Simulation summary

At the PBEsol ΔSCF on r2SCAN+rVV10 geometries level, a surface Ga atom (bonded to 5 O; 1.6 Å below the adsorbate-free surface's top heavy atom) beside the adsorbed product of the step O-H* + Si2Cl6 → O-Si(SiCl3)Cl2* + HCl (SiCl3 = trichlorosilyl) on hydroxylated β-Ga2O3(010) (5.8 terminal OH/nm², 5.8 bridging OH/nm²) (coverage 0.73 per nm²) (remark: its lab check passed, but had no case like this; the product may have lower forms) shows a Ga 2p3/2 binding energy shift relative to the substrate peak of 0.32 eV.